First-principles data

Sb2S3 (space group C2/m), two-dimensional structure, 2-layer-thick film
functional: PBEsol+D3(BJ)
ionization energy: 5.9 eV

SrCu2O3 (space group Cmmm), neutral missing oxygen atom (6-fold site), supercell size: 36 atoms, reference: pure elements
functional: r2SCAN
defect formation enthalpy ΔH_f: 3.4 eV